First-principles data

formula; space group; theory; remark; result
C₆H₇IO₃; P2₁; r2SCAN+rVV10; -; "elastic constant (C11) 30.2 GPa; elastic constant (C12) 9.8 GPa; elastic constant (C13) 7.1 GPa; elastic constant (C22) 20.1 GPa; elastic constant (C23) 3.5 GPa; elastic constant (C33) 54.1 GPa"
Ga₃La₂Ge₂; C2/m; r²SCAN; -; "elastic constant (C44) 38.7 GPa; elastic constant (C55) 26.3 GPa; elastic constant (C66) 62.3 GPa; elastic constant (C15) -13.2 GPa; elastic constant (C25) 1.6 GPa; elastic constant (C35) -5.7 GPa"
Hf2IrZn; P21/m; r²SCAN; -; "interband ε2 (3 eV) 13; interband ε2 (5 eV) 11"
C₁₇H₁₃BrO₂Se; P1̄; r2SCAN+rVV10; -; "hole mass (along a) 2.9 m_e; hole mass (at 6° from [01−1]) 18 m_e"
CmNi₂Pt₃; P6/mmm; r²SCAN; -; volume 16.4 Å³ per atom
Fe₂RbTe₃; Cmcm; r2SCAN+rVV10; -; "calculated least direct gap 0.83 eV; calculated band gap with spin-orbit coupling 0.75 eV"
MgIrZn2; Fm-3m; r²SCAN; -; "mean Bader charge (Mg) 1.63 e; mean Bader charge (Ir) -1.65 e; mean Bader charge (Zn) 0.01 e"
Pd₈Ca₃Ba; P3m1; r²SCAN; -; mean interband ε2 from 800 to 2500 nm 32
Sr2Ni2GeN; Immm; r²SCAN; -; "unscreened plasma energy of free electrons 3.41 eV; least unscreened plasma energy over polarisations 1.11 eV; lowest plasmon 12.57 eV; sunlight absorbed by an opaque piece 51 %; daylight through a 10 nm film 38 %; width of hyperbolic range 0.41 eV"
PdMnTe₂; R3m; HSE; -; calculated band gap 0.00 eV
GaEuRb₂Si₄O₁₂; C2/c; r2SCAN shifted to the HSE06 gap; -; "refractive index at long wavelengths 1.54; electronic permittivity 2.38; refractive index at 589 nm 1.55; birefringence at long wavelengths 0.032; birefringence at 589 nm 0.038; Abbe number 60"
HoHS; P6̄m2; r²SCAN; 4f levels left out; "energy above hull 0.0 meV/atom; density 7.42 g/cm³"